Simulation summary

At the r2SCAN+rVV10 level, the 180-degree domain wall lying in (100) in ferroelectric Pca21 ZrO2 (with the tetragonal pattern reversed and the polar layers in register, at +2% biaxial strain across the polar axis) (remark: not checked against measurements) shows a wall energy of 316.1 mJ/m², an Eb for moving the whole wall by one step via oxygen crossing the cation plane of 16.3 mJ/m², a field that removes the barrier for the whole wall to move at 0 K (with oxygen crossing the cation plane) of 1.7 MV/cm, a polarisation change across the domain wall, with oxygen crossing the cation plane of 139.9 μC/cm2 and an excess length normal to the domain wall of -12 pm.
At the LDA on r2SCAN+rVV10 geometries level, the 180-degree domain wall lying in (010) in ferroelectric Pca21 HfO2 (with the tetragonal pattern reversed and the polar layers in register, which is locally Pbca, at -1% biaxial strain across the polar axis) (remark: not checked against measurements) shows a wall energy of -56.5 mJ/m² and an Eb for moving the whole wall by one step via oxygen crossing the cation plane of 238.1 mJ/m².
At the r2SCAN level, the 180-degree domain wall lying in (010) in ferroelectric Pca21 Hf0.5Zr0.5O2 (with the tetragonal pattern kept and the polar layers shifted by half a cell, cations ordered in planes that alternate along c, at -1% biaxial strain across the polar axis) (remark: not checked against measurements) shows a wall energy of 342.8 mJ/m², a barrier to translate the whole wall by one step with each O remaining in its original cation tetrahedron of 92.2 mJ/m² and a polarization jump across the domain wall, O kept within its cation tetrahedron of 110.7 μC/cm2.